anatase polymorph of TiO₂ with substitution of 2 Ti by La and 2 O by Cl in every 8 formula units, lowest in energy of the arrangements tried, cell shape and volume relaxed | r2SCAN+rVV10 (remark: this method missed its lab check; the rutile cell is probably only metastable; the rutile cell is partly reconstructed; the anatase cell is probably only metastable; the anatase cell is partly reconstructed; these methods wrongly put other TiO2 phases below rutile) | E_rel (rutile reference) -1.3 meV per formula unit
amorphous SiO2 with 4.1 OH per nm², C atom (in a molecule with no bond to the surface; bonded to 2 C and S) of intact adsorbed PhSH, coverage 0.69 per nm² | r2SCAN ΔSCF on r2SCAN+rVV10 geometries (remark: its lab check passed, but had no case like this; one small patch, and a learned potential made the glass; the surface is metastable, as it has a lower form) | C 1s BE (vs. E_vac of the adsorbate-free surface, one-point calibration to experiment) 290.60 eV
hexagonal carborundum in P6₃mc, polytype 4H, laterally constrained uniaxial deformation normal to (101̄0) | RPBE | Cauchy stress at 16.7% tensile strain 46.5 GPa | Cauchy stress at 18% tensile strain 46.5 GPa | Cauchy stress at 18.8% tensile strain 45.2 GPa | Cauchy stress at 19.5% tensile strain 44.3 GPa | Cauchy stress at 21% tensile strain 39.0 GPa
LaF3(0001), reaction La(hfac)* + F* + Hhfac(g) → La(hfac)2* + HF(g) at a top La atom (originally bonded to 9 F), 1.33 nm² cell | rev-vdW-DF2//r2SCAN+rVV10 (remark: not checked against measurements; a state may be metastable) | reaction energy of the ligand's uptake 0.04 eV